DFT results

According to DD-r²SCAN, a Pt atom occupying a Si lattice site in zinc blende SiGe (ordered phase of the alloy, minimum-energy defect configuration at each q) (remark: not checked against measurements) has a lowest principal elastic dipole moment at charge +1 and E<sub>F</sub> = E<sub>v</sub> (positive sign: defect expands the lattice) of -2.3 eV, a middle eigenvalue of the elastic dipole tensor, charge state +1, E<sub>F</sub> at the valence band maximum (positive for lattice expansion) of -1.5 eV and a largest principal elastic dipole component, q = +1, Fermi level referenced to and set at the VBM (positive sign for lattice dilation) of 6.3 eV.
At the r²SCAN on r²SCAN+rVV10 geometries level, intact adsorbed Si(OEt)4 on pristine CoSi<sub>2</sub>(111) terminated by a complete Si–Co–Si triple layer (adsorbate coverage of 0.91 per nm²) shows a work function after adsorption of 3.29 eV.
At the GGA-PBEsol level, polar o-Hf<sub>0.5</sub>Zr<sub>0.5</sub>O<sub>2</sub> with 3.12% of the cations replaced by Ca and 1.56% of the O sites left vacant as compensation ((111) layer biaxially strained by +1%, one Zr<sub>16</sub>Hf<sub>15</sub>CaO<sub>63</sub> quasirandom cell, no configurational averaging) (remark: not checked against measurements) shows an a-axis lattice constant of 5.265 angstrom, a b-axis length of 5.063 angstrom and a cell length c of 5.091 angstrom.
At the r²SCAN+rVV10 level, the reaction Si-O + H2O → Si-OH + H-O of one molecule with one Si-O bond in amorphous Si2N2O (lowest found in a search over such bonds) (remark: this method missed its lab check on reaction energies; a learned potential made the glass) shows a ΔE<sub>r</sub> with respect to the isolated gas molecule and the empty glass host (exothermic if < 0) of -0.92 eV.
According to a collision-limit estimate on r²SCAN-D4//PBE0-D3(BJ), the gas-phase reaction SiCl(OMe)3 → Si(OMe)3 + Cl (remark: not checked against measurements) has an upper-limit estimate of log10(k<sub>∞</sub> / s⁻¹) at T = 200 °C of -36.6, an upper-limit estimate of log10(k<sub>∞</sub> / s⁻¹) at T = 300 °C of -27.2 and an upper-limit estimate of log10(k<sub>∞</sub> / s⁻¹) at T = 400 °C of -20.6.
At the HSE level, an ordinary bond between two Si atoms near the boundary between SiO<sub>2</sub> and Si<sub>0.75</sub>Ge<sub>0.25</sub>(001) epitaxially strained to Si (1.4 Å into Si<sub>0.75</sub>Ge<sub>0.25</sub> from interface no. 1, site having 1 O and 3 Si atoms as bonding partners) (remark: one site in one model; shallow levels aren't counted) shows a sole stable charge state within the Si<sub>0.75</sub>Ge<sub>0.25</sub> band gap of 0.00 e.
At the HISS level, a Ge atom occupying a N lattice site in β-trisilicon tetranitride (3-fold Si-coordinated N site, mean distance 1.74 Å, total magnetic moment 1 μB for q = 0 and 0 μB for q = -1, metastable configuration for q = 0) (remark: one charge is never the lowest (negative U); it has rearranged away from the named sites; one vibration describes it poorly; such values missed their lab check) shows a Huang-Rhys parameter for charge state 0, from the relaxed geometry of charge state -1 of 65, an effective vibrational energy ħΩ of the charge 0 state along the 0/-1 configuration coordinate of 16 meV, a Huang-Rhys parameter for charge state -1, from the relaxed geometry of charge state 0 of 65, an effective vibrational energy ħΩ of the charge -1 state along the 0/-1 configuration coordinate of 18 meV, a photoluminescence linewidth at 0 K for recombination of a conduction-band electron with the defect in charge state 0 of 0.47 eV and a photoluminescence linewidth at 0 K for recombination of a valence-band hole with the defect in charge state -1 of 0.45 eV.
At the r²SCAN level, InP:Sn (F-43m, N_Sn = 6.1×10²⁰ cm⁻³, 3.12% of In sites) (ordered neutral dopants, lattice constants fixed at pristine r2SCAN+rVV10 values) (remark: not checked against measurements) shows a shift of the Fermi level relative to the conduction band edge due to spin-orbit coupling (rigid-band undoped host, same electron count) of -0.003 eV.
At the transition-state theory on optB88-vdW//r²SCAN+rVV10 level, the reaction [S]* + Hf(MeCp)2Me(OMe) → Me* + [S]Hf(MeCp)2(OMe)* (Hf(MeCp)2Me(OMe) = methoxo(methyl)bis(methylcyclopentadienyl)hafnium) at a full inhibitor layer of butanethiol (bound by BuSH → C4H9* + S* + ½ H2; 2.7 per nm²) on bare W(110) (1.48 nm² cell, gas at 10 Pa) (remark: not checked against measurements; from a constrained structure, not a true saddle; with estimated vibrations) shows a log10[k(250 °C)/s⁻¹] for the adsorbed precursor state reacting of 0.4.
At the harmonic transition-state theory on RPBE//rev-vdW-DF2 level, the reaction cyclo[CCHCHCHCH]* → CHCHCHCHC* on Ni/Si-terminated NiSi(010) (axes b < a < c) shows a log10(k<sub>f</sub>/s⁻¹) at 200 °C of -3.9, a log10(k<sub>f</sub>/s⁻¹) at 300 °C of -1.1 and a log10(k<sub>f</sub>/s⁻¹) at 400 °C of 0.9.
According to RPBE//rev-vdW-DF2, Cl atom transfer from adsorbed SiCl<sub>3</sub>CH<sub>3</sub> to the Si-terminated (112) surface of tetragonal WSi<sub>2</sub>, leaving SiCl<sub>2</sub>CH<sub>3</sub>* (remark: the reactant is unbound in this method, so this means little) has an E<sub>TS</sub> − E<sub>IS</sub>, with the adsorbed reactant as initial state of 0.94 eV.
According to r²SCAN, S-decorated O vacancy near the interface of amorphous SiO<sub>2</sub> on amorphous InGaZnO<sub>4</sub> (interface model 2) (1.2 angstroms inside the InGaZnO<sub>4</sub> (amorphous) from interface 1) (remark: one site in one model; one charge is only metastable; the glass itself may hold the carrier; includes a wider rearrangement of the stack; the same calculation in HSE06 missed its lab check) has an ε(+1/0) − E<sub>VBM</sub>, a-InGaZnO<sub>4</sub> of -0.13 eV.
At the ωB97M-V//r²SCAN+rVV10 level, RuO4 adsorbed on amorphous SiO2 with 2.1 OSiMe3 and 2.1 OH per nm² (coverage 0.69 per nm², intact) (remark: not checked against measurements; distant slab atoms move, so it may depend on the cell's size; one small patch, and a learned potential made the glass; the surface is metastable, as it has a lower form; at best metastable, as a reacted form is lower in r2SCAN+rVV10) shows an E<sub>ad</sub> (negative values indicate attraction to the surface) of -0.54 eV.
According to HISS, a regular Si-Si bond with added N near the interface of nitrided SiO2 on Si(001) (1.2 Å deep in Si, measured from interface 1) (remark: one site in one model; the same calculation in HSE06 missed its lab check) has a 0/-1 trap level above the silicon valence band edge of 0.40 eV.
At the optB88-vdW//rev-vdW-DF2 level, the reaction Ir(CO)* → Ir* + CO* on Al/Ir-terminated IrAl(110) (remark: the same calculation in rev-vdW-DF2 missed its lab check) shows an E<sub>TS</sub> − E<sub>IS</sub>, with the adsorbed reactant as initial state of 0.73 eV.
According to a mean-field microkinetic model on rev-vdW-DF2 (worse than guessing on published processes), thermal-mode ALD Mo on Mo(110) (precursor: MoI<sub>4</sub>, co-reactant: HCOOH) (doses: 10 Pa for 2 s then 100 Pa for 10 s, with 5 s purges) (remark: this model missed its lab check; saturation is unsure, as dense layers rebuild the surface; no growth of Mo, with solid MoO2 favoured; that may be false, as this functional puts deposition too far uphill) has a net areal density of Mo atoms added per cycle at 300 °C of 0.00 atoms/nm².
According to PBEsol on r²SCAN geometries, the model's 48 O atoms bonded to three Zr in the monoclinic ZrO2(010) in a stack of MIM structure with a monoclinic ZrO<sub>2</sub>(010) dielectric and TiN(001) electrodes (remark: atoms' shifts narrowly missed their lab check; one small model of the interface; the stack has a lower, rebuilt form; the stack's own moments are left out; the shift's zero is unsure by a few tenths of an eV) has a site-averaged O 1s core-level binding-energy shift (initial-state approximation, referenced to the mean for monoclinic ZrO<sub>2</sub>(010) sites 3 to 5.5 Å from the metal) of -0.01 eV, a lowest oxygen 1s binding-energy shift excluding final-state screening, referred to the average photoemission line in monoclinic-phase ZrO<sub>2</sub>(010) between 3 and 5.5 Å from the metal of -0.33 eV and an initial-state shift of the oxygen 1s binding energy (highest value, relative to the mean in monoclinic ZrO<sub>2</sub>(010) at 3–5.5 Å from the metal) of 0.29 eV.
According to r²SCAN+rVV10, the reaction MoCl5 → MoCl4* + Cl* at a full inhibitor layer of aniline (bound by aniline + OH* → C6H6N* + H2O; 2.7 per nm²) on amorphous MoO3 with 4.1 OH per nm² (a model of molybdenum's native oxide) (1.46 nm² cell) (remark: not checked against measurements; one patch of a glass that a learned potential made) has a ΔE<sub>r</sub> for forming the adsorbed products from the non-interacting reactants of -1.01 eV.
At the r²SCAN + one-dimensional multiphonon theory with HSE06 coupling level, a Cr atom occupying a Hf lattice site in baddeleyite-type hafnium dioxide (net magnetization 2 μB (q = +2), 1 μB (q = +1)) (remark: the same atoms are lower as another defect; the spin is unsure; one charge would lose its carrier to a band; the host also self-traps holes; from an extrapolated curve; such values missed their lab check badly, and real capture can be far faster) shows a direct multiphonon hole capture cross-section at 300 K, charge state +1 of 8.3e-24 cm².
At the ωB97X-D3(BJ) level, gaseous CF3CH=CF2⁻ (doublet, anion of: 1,1,3,3,3-pentafluoropropene) shows a least positive Hirshfeld charge at a single F center of -0.17 e, a maximum Hirshfeld partial charge among the F atoms of -0.14 e, a lowest charge from Hirshfeld population analysis on any C site without bonds to H of -0.06 e, a max. Hirshfeld charge per C atom bearing no H of 0.14 e, a Hirshfeld charge of the CH group of -0.32 e and a lowest Hirshfeld spin population among the fluorine atoms of 0.01.
According to rev-vdW-DF2//r²SCAN+rVV10, HfCp2Me2 adsorbed on bare Cu2O(111) (coverage 0.81 per nm², reacted: split into HfC11H13 (on Cu and O) and CH3 (on Cu), 1 Hf-C bond opened) (remark: not checked against measurements; the surface is metastable, as it has a lower form; other products may be lower) has a reaction energy for chemisorption from the gas, with reaction at the surface (negative = exothermic) of -2.51 eV.
At the r²SCAN level, an O atom (bonded to 2 Ga and 2 Zn; 2.94 Å from the defect) at interstitial H (charge -1; as H on metal; nearest metals Zn at 1.6 Å, Zn at 1.7 Å, Ga at 2.3 Å, Zn at 2.8 Å and In at 3.1 Å) in amorphous InGaZnO_x (In/Ga/Zn molar ratio 1/3/6) (remark: not checked against measurements; a learned potential made the glass; usually not the lowest form at this charge; without the cell's charged background, about 0.2 eV higher per unit of positive charge; with the core hole its sign may differ) shows a ΔE<sub>B</sub>(O 1s, initial state) with respect to the pristine-film O average of 0.48 eV and an O 1s binding energy shift without final-state effects, relative to the same atom in the absence of the defect of -0.10 eV.
At the GGA-PBEsol level, a random distribution of P on the Ta sublattice of tantalum metal [Im-3m] (c = 12.0/100 per lattice site) (remark: the lattice partly rebuilt itself on relaxing) shows a closest P···P contact of 2.87 angstrom, a minimum interatomic distance r<sub>min</sub> for P-Ta pairs of 2.37 angstrom and a closest Ta···Ta contact of 2.50 angstrom.
According to r²SCAN on r²SCAN+rVV10 geometries, a free-standing (100) film of 6 cation layers cut from rutile (P42/mnm) TiO2 (2×2 cell, with 3 × (O replaced by 2 F) on each face per 54 Å² cell) (remark: not checked against measurements) has a surface energy per unit area (mean of both faces, relative to the crystal and free HF and H2O at 0 K) of -0.5 J m⁻², an E<sub>sub</sub> per substitution of 2 F for one O on the pristine slab, using HF and producing H<sub>2</sub>O (negative when energetically favoured) of -1.548 eV and an absolute electrostatic potential energy difference between the vacuum regions on either side of the slab of 0.01 eV.